Simulation summary

DFT-r2SCAN run on largely disordered Ba3Ca/a-HfO2 interface, with 4.5 interfacial O atoms per nm² (remark: a learned potential made the glass; this method failed its lab check) finished: Φ_m,eff = 3.259 eV
r²SCAN+rVV10 with HSE06 band edges run on I4/mmm Pa(110) on P63/mmc MoS2(0001) (remark: this method failed a lab check: a barrier's change between two metals on one substrate) finished: electron Schottky barrier = 0.66 eV, hole Schottky barrier = 0.79 eV
DFT-r2SCAN run on ZrSi2 on Si(001), with segregated Al finished: interfacial energy = 0.99 J/m^2
r²SCAN+rVV10 with HSE06 band edges run on zircon-type HfSiO4(101) covered by B2 NdHg(110) (remark: this method failed a lab check: a barrier's change between two metals on one substrate; 4f levels left out) finished: electron Schottky barrier = 2.30 eV, hole Schottky barrier = 4.99 eV
r²SCAN+rVV10 with HSE06 band edges run on trigonal Er2O2Se(0001)/hexagonal BeO(11-20) interface (remark: 4f levels left out) finished: valence band step from BeO to Er2O2Se = 2.84 eV, conduction band step from BeO to Er2O2Se = -3.78 eV
r²SCAN with HSE06 band edges run on c-BN(001) contacted by Ni3Ge (remark: this method failed its lab check) finished: electron Schottky barrier = 3.59 eV, hole Schottky barrier = 2.19 eV
r²SCAN+rVV10 with HSE06 band edges run on B1 MgO(100)/hexagonal MoTe2(0001) interface finished: valence band step from MoTe2 to MgO = -1.24 eV, conduction band step from MoTe2 to MgO = 4.24 eV
HSE06 with r²SCAN's spin-orbit shift run on PtS2 on MoSeTe finished: calculated energy gap of MoSeTe = 1.592 eV, calculated energy gap of PtS2 = 2.621 eV
DFT-r2SCAN run on largely disordered BeTl on amorphous Al2O3 with 7 O/nm² between them (remark: a learned potential made the glass) finished: vacuum work function of the electrode cleaved from the insulator = 4.308 eV
r²SCAN+rVV10 run on Re-ended rhenium diboride-structured ReB2(0001) with a Ga(010) overlayer finished: ideal work of separation = 3.19 J/m^2, equilibrium contact angle = 0 °, interface distance d_int = 2.07 angstrom
r²SCAN+rVV10 run on CuAu-I-type MnPt(110)/α-CaF2(110) interface (remark: this method failed a lab check: work of separation) finished: ideal work of separation = 0.90 J/m^2
r²SCAN+rVV10 with HSE06 band edges run on orthorhombic Si2CN4(100) covered by hexagonal NiAs(10-10) (remark: this method failed a lab check: a barrier's change between two metals on one substrate) finished: electron Schottky barrier = 3.37 eV, hole Schottky barrier = 2.40 eV